Simulation summary

CoMnV6 (Amm2) by GGA-PBEsol → electronic density of states near the Fermi level (within about 0.4 eV) 0.899 states/eV per atom, energy per atom referenced to the P4/mmm atomic arrangement 4.161 meV/atom
Ta2Sn2O7 (C2/m) by HSE06 → calculated direct gap Eg,dir 2.856 eV
Cd2CoC10N4O8H14Cl4 (P-1) by GGA-PBEsol → largest atomic spin magnetic moment 0.928 Bohr magnetons
InAuPd (I4mm), uniaxial strain ∥ [001]: -1.5% by r2SCAN-L → volume per atom 18.1 Å3/atom
Ti2NbVO8 (P2/m), +1.5% biaxial strain in the (001) plane by GGA-PBEsol → magnetization M 0.17 μ_B/atom
MnLiAs (P4/nmm) by GGA-PBEsol (remark: not the ground state) → calculated density 5.057 g/cm3, average distance from each atom to its closest neighbor 2.427 Å, lattice parameter a 3.827 Å, c lattice constant 6.133 Å, mean As-site bond distance (CN = 8) 2.454 Å [measured: MnLiAs (LiMnP type, P4/nmm): density = 4.02 g/cm³ (measured density)]
Bi4CaSrO8 (Cm) by MACE-MPA-0+D3(BJ) (machine-learned potential) (remark: without LO-TO splitting) → highest phonon wavenumber at q = 0 (without LO–TO splitting) 652 cm⁻¹
ZnInSiN3 (Cc) by r²SCAN → calculated bandgap energy 1.98 eV